First-principles data

Task: estimate the r²SCAN+rVV10 result for a surface O atom (bonded to Zn, and to Si of the adsorbate; accepting an H bond from O; 0.6 Å above the adsorbate-free surface's top heavy atom) beside reacted SiH3(NiPr2) (split into C6H16NSi (on O) and H (on Zn)) on (0001)-oriented wurtzite-phase ZnO, surface-hydroxylated to 5.6 bridging OH groups/nm² (θ = 0.92 nm⁻²) (remark: the slab has an unscreened polarization field; other products may be lower).
Answer: d_O-Zn 1.97 Å, interatomic distance of the O-Si bond (substrate to adsorbate) 1.60 Å and acceptor···H separation in the H bond accepted from O–H 1.63 Å